DFT results

amorphous InGaZnO4 of low density (4.75 g/cm³), In atom (bonded to 5 O; 3.60 Å from the defect) at an O vacancy (charge 0; the missing O was bonded to 2 Ga and 1 Zn; nearest metals Ga at 2.1 Å, Ga at 2.4 Å, Zn at 2.6 Å, In at 3.6 Å and In at 3.6 Å) by r2SCAN (remark: not checked against measurements; a learned potential made the glass; with the core hole its sign may differ) => initial-state In 1s core-level binding energy shift relative to the In average in the defect-free film 0.03 eV, initial-state In 1s core-level binding energy shift relative to the same atom in the defect-free structure 0.23 eV